Formula & Space group & Method & Remark & E$_{form}$ [eV per atom] \\
\hline
Al4TeSeS2 & Pm & PBEsol & - & -0.58 \\
MnPdTi$_{2}$O$_{6}$ (manganese palladium titanium oxide) & R3 & PBE & doubtful: it includes the strain energy of another functional's geometry & -2.23 \\